Computed values

We ran r2SCAN+rVV10 on the band of the symmetric Si-C stretch of CH3 bonded to Si (one mode per cell) at the reacting site after the step SiMe2(NMe2)2 → SiMe2(NMe2)* + NMe2* on α-Al2O3(0001) surface without adsorbates (1.4 nm² surface cell) (remark: other bonds also changed, which the equation doesn't show; the product may have lower forms) and found that its mean length of the stretching bonds is 1.843 Å, its Cartesian force constant between the bond's two atoms (along the bond) is 15.9 eV/Å² and its share of the named motion in the band is 61 %.
We ran HSE06-D3(BJ) on the band of the Si-O stretch of O bonded to Hf and Si (mixed with the Hf-O stretch of O bonded to Hf and Si; one mode per cell) at the reacting site after the step O-HfCl3* + H2O2 → O-HfCl2(OOH)* + HCl (earlier: HfCl4 binds at O-H and loses Cl as HCl) on α-cristobalite SiO2(101) with a single-silanol density of 4.9 nm⁻² (1.6 nm² surface cell) (remark: the product may have lower forms) and found that its mean length of the stretching bonds is 1.616 Å.
We ran rev-vdW-DF2 on the band of the Si-N stretch of NH bonded to Hf and Si (one mode per cell) at the reacting site after the step N-H* + Hf(NEtMe)4 → N-Hf(NEtMe)3* + HNEtMe on NH2/NH-terminated β-Si3N4(0001) (6.0 NH2 nm⁻², 6.0 NH nm⁻²) (1.5 nm² surface cell) (remark: the product may have lower forms) and found that its mean length of the stretching bonds is 1.718 Å.
We ran PBEsol on the band of the O-H stretch of hydrogen-bonded OH bonded to two Hf (one mode per cell) at the reacting site before the step OH* + MeSO3H → O3SMe* + H2O on hydroxylated (-111) face of monoclinic-phase HfO2 with singly coordinated OH at 2.3 nm⁻² and bridging OH at 2.3 nm⁻² (1.3 nm² surface cell) and found that its mean length of the stretching bonds is 1.030 Å.
We ran PBEsol on the band of the antisymmetric Mo-C stretch of C bonded to Co, three Mo and O (mixed with the Co-C stretch of C bonded to Co, three Mo and O; the lower in wavenumber of 2 such; one mode per cell) at the reacting site after the step CoCp(CO)2 → Co(C5H5)(CO)* + CO* on pristine Mo(110) slab (1.1 nm² surface cell) (remark: the product may have lower forms) and found that its mean length of the stretching bonds is 2.216 Å.
When the band of the Si-O stretch of O bonded to three Ru and Si (mixed with the symmetric Ru-O stretch of O bonded to three Ru and Si; one mode per cell) at the reacting site after the step SiMe3(NMe2) → SiMe3* + NMe2* on Ru(0001), with a quarter layer of O in hcp hollows (2×2) (1.0 nm² cell) is calculated with r2SCAN+rVV10 (remark: the product may have lower forms), the mean length of the stretching bonds is 1.675 Å, the Cartesian force constant between the bond's two atoms (along the bond) is 17.5 eV/Å² and the share of the named motion in the band is 61 %.
We ran rev-vdW-DF2 on the band of the Ga-O stretch of OH bonded to Ga and Ti (one mode per cell) at the reacting site after the step O-H* + TiCl4 → O-TiCl3* + HCl on amorphous InGaZnO4 with 6.9 OH per nm² (1.2 nm² cell) (remark: one small patch, and a learned potential made the glass; the product may have lower forms) and found that its mean length of the stretching bonds is 1.961 Å.